Computed values

SnTi$_{2}$ (I4/mmm, tetragonal)
functional: optB88-vdW
energy of formation: -0.31 eV/atom